DFT results

| Compound | Symmetry | Case | Theory | Result |
|---|---|---|---|---|
| BiTeF | P3m1 | +1.6% uniaxial strain along [11-20], other dimensions held | HSE06+D3 | E$_{strain}$ 1.287 meV/atom; applied uniaxial stress (σ > 0 for tension) 1.339 GPa |
| ordered Sr$_{0.5}$Ca$_{0.5}$S | P4/mmm | +1.5% biaxial strain in the (001) plane | DFT-PBEsol | E$_{strain}$ 4.240 meV/atom; mean in-plane stress (negative in compression) 1.972 GPa |
| tetragonal rutile tin dioxide | - | +1.2% uniaxial strain along [001] | mBEEF | E$_{strain}$ 1.566 meV/atom; applied uniaxial stress (σ > 0 for tension) 4.437 GPa |
| RbLiGa2S4 | I-4 | +3% biaxial strain in the (100) plane, other dimensions held | DFT-r2SCAN | E$_{strain}$ 9.567 meV/atom; mean in-plane stress (negative in compression) 2.014 GPa |
| scandium tantalate | I$\bar{4}$m2 | -1.5% uniaxial strain along [001] | PET-OMAD-S (machine-learned potential) | E$_{strain}$ 1.148 meV/atom; applied uniaxial stress (σ > 0 for tension) -1.890 GPa |
| zirconium germanate | Cmmm | +3% biaxial strain in the (001) plane | rigid-ion Morse (force field) | E$_{strain}$ 30.36 meV/atom; mean in-plane stress (negative in compression) 14.02 GPa |
| ordered In$_{0.5}$Al$_{0.5}$P$_{0.5}$Sb$_{0.5}$ | R3m | +1.2% uniaxial strain along [1-100] | DFT-r2SCAN | E$_{strain}$ 0.965 meV/atom; applied uniaxial stress (σ > 0 for tension) 0.944 GPa |
| chalcopyrite copper gallium telluride | I$\bar{4}$2d | -3% uniaxial strain along [110] | r2SCAN+SOC | E$_{strain}$ 6.106 meV/atom; applied uniaxial stress (σ > 0 for tension) -2.412 GPa |